Computed values

beta-N4Si3, (B_Si–Al_Si) defect complex, charge -1, spin 1/2, about Cs symmetry, nucleus: B with 4 N at 1.59 to 1.63 Å, part of the defect, 1.63 Å from the atom with the most spin by DD-PBE0 on HSE06 geometries -> isotropic ¹¹B hyperfine coupling a -18.6 MHz, axial ¹¹B hyperfine coupling b (A∥ = a + 2b) 2.18 MHz, quadrupole coupling eQVzz/h of ¹¹B 0.36 MHz, net spin on the atom (in its Voronoi cell) -0.011 electrons
H_i near the Si3N4/GaN interface, both polar faces of GaN, GaN(0001) Ga-face/amorphous Si3N4, interface 1, 1.0 Å into the Si3N4, bonds to 1 N (q = +1), to 1 Si (q = -1), E_F at E_V of GaN, chemical potential from H2 molecules by HISS (remark: one site in one model; the defect moves or rebonds away from this site; not checked against measurements) -> formation energy (charge 0) 1.89 eV, formation energy (charge -1) 3.62 eV
TS1 for H3O⁺ acid hydrolysis of the In-P bond in In(OH)2(H2O)-PH2, an InP cluster model, in water, 3 further explicit waters, etchant at 1 mol/L, hydrolysis; at this point: 3 H transfers by ωB97M-V/SMD//B3LYP-D4 -> In-P Wiberg bond order (bond to the leaving group) 0.74, intrinsic atomic orbital charge on the central In 1.44 e, intrinsic atomic orbital charge on the leaving P -0.04 e
amorphous phase of In-Ga-Zn-O with 2:1:3 cation stoichiometry, O atom (bonded to 1 Ga and 2 Zn; 1.83 Å from the defect) at interstitial H (charge +1; as a hydroxyl; nearest metals Zn at 2.3 Å, Zn at 2.5 Å, Zn at 2.5 Å, Zn at 2.6 Å and Ga at 2.8 Å) by LAK on r2SCAN geometries (remark: such values missed their lab check; a learned potential made the glass) -> quadrupole coupling C_Q of ¹⁷O 4.43 MHz
metathesis reaction InHF2 + SiH4 → InH2F + SiH3F in the gas phase by ωB97M-V//ωB97X-D3(BJ) (remark: not checked against measurements) -> reaction enthalpy at 298 K -70.4 kJ/mol, Gibbs energy of reaction at 100 °C and 1 bar -73.2 kJ/mol, Gibbs energy of reaction at 200 °C and 1 bar -73.9 kJ/mol, Gibbs energy of reaction at 300 °C and 1 bar -74.6 kJ/mol, Gibbs energy of reaction at 400 °C and 1 bar -75.4 kJ/mol
α-Bi2Te3, Na_Bi by r2SCAN+rVV10 with HSE06 band edges + a hydrogenic model with r2SCAN's band mass (remark: spin-orbit coupling matters here, and is left out; this method missed its lab check) -> transition level above valence band (0/-1) 0.00 eV, transition level below conduction band (0/-1) 0.84 eV, transition level above valence band (-1/-2) 0.00 eV, transition level below conduction band (-1/-2) 0.84 eV
amorphous oxide of In and Ga in the atomic ratio 2:1, O atom (bonded to 3 In; 3.15 Å from the defect) at an O vacancy holding two H (charge 0; as two H on metals; the missing O was bonded to 4 In; nearest metals In at 2.2 Å, In at 2.2 Å, In at 2.3 Å, In at 2.4 Å and Ga at 3.7 Å) by LAK on r2SCAN geometries (remark: such values missed their lab check; a learned potential made the glass) -> quadrupole coupling C_Q of ¹⁷O 5.25 MHz
wurtzite AlN (P63mc), O on N's site next to a vacancy of Al, charge 0, Cs symmetry, atom: the defect's O, with 3 Al as neighbours by r2SCAN (remark: the ground state's spin is unsure) -> on-site force constant (stiffest axis, with all other atoms held) 22.4 eV/Å², on-site force constant (middle axis, with all other atoms held) 20.7 eV/Å², on-site force constant (softest axis, with all other atoms held) 8.21 eV/Å²
the gas-phase abstraction Pt(CH3)3Cp + O → Pt(CH2)(CH3)2Cp + OH by ωB97X-D3(BJ) -> C-H distance (reacting bond in the first reactant) 1.10 Å, C-H Mayer bond order (reacting bond in the first reactant) 0.94, Hirshfeld charge on the Pt in the first reactant 0.49 e, Hirshfeld charge on the C at the reaction site in the first reactant -0.22 e
gaseous Mo(MeCp), name: (methylcyclopentadienyl)molybdenum by ωB97M-V//ωB97X-D3(BJ) -> adiabatic electron affinity 0.94 eV
monoclinic HfO2 (P2_1/c, monoclinic), (Ta_Hf–Mg_Hf) defect complex, charge -2, spin 1/2, about C1 symmetry, nucleus: O with 3 Hf at 2.11 to 2.26 Å and 1 Ta at 2.21 Å, 2.21 Å from the atom with the most spin by PBEsol on HSE06 geometries -> isotropic ¹⁷O hyperfine coupling a 1.20 MHz, axial ¹⁷O hyperfine coupling b (A∥ = a + 2b) -3.91 MHz, net spin on the atom (in its Voronoi cell) 0.044 electrons
amorphous phase of In-Ga-Zn-O with 1:4:1 cation stoichiometry, Zn atom (neighbours O at 1.90, 1.95, 2.01, 2.24 and 2.33 Å; nearest metal Ga at 2.83 Å), defect-free, melt-quenched sample 8 by r2SCAN (remark: not checked against measurements; a learned potential made the glass) -> initial-state Zn 1s binding-energy shift (relative to its element's mean in the defect-free film) -0.49 eV
bilayer of SnSSe (S-Sn-Se from the bottom) on HfSe2 in AbC AcB stacking, stacking listed bottom to top, anions in uppercase, layers strained to a common in-plane lattice constant by rev-vdW-DF2 with spin-orbit coupling (remark: not checked against measurements; rough, as the gap is nearly or fully closed) -> valence band maximum relative to the vacuum above (at Γ) -5.326 eV, share of the valence band maximum on layer 1 from the bottom 100 %, share of the valence band maximum on layer 2 from the bottom 0.00 %, conduction band minimum relative to the vacuum above (at M) -5.317 eV, share of the conduction band minimum on layer 1 from the bottom 2 %, share of the conduction band minimum on layer 2 from the bottom 98 %
wurtzite GaN with 33.3% Ca and 16.7% Nb on the cation sublattice, cell relaxed to zero stress, single Ga24Ca16Nb8N48 SQS, all units switched together via the layered hexagonal phase by r2SCAN+rVV10 (remark: this method missed its lab check; real films switch at far lower fields) -> intrinsic coercive field from the path's steepest slope (forward) 14.2 MV/cm, intrinsic coercive field from the path's steepest slope (backward) 16.9 MV/cm
SiF3(OSiF3) + H3PO4 = SiF3(OP(O)(OH)2) + SiF3(OH) (aqueous, forward reaction), 1 M in pure H2O, no dissociation, no explicit solvent waters by DLPNO-CCSD(T)/CBS//B3LYP-D4 plus ωB97M-V/SMD solvation (remark: checked against only a few measurements) -> Gibbs energy of reaction at 25 °C 11.2 kJ/mol
wurtzite OZn (P6_3mc, hexagonal), As_O, spin state with total moment 2 μB for defect charge +1 and 1 μB for defect charge 0 by DD-r2SCAN (remark: such values missed their lab check) -> emission width at 0 K (electron capture at charge +1) 0.36 eV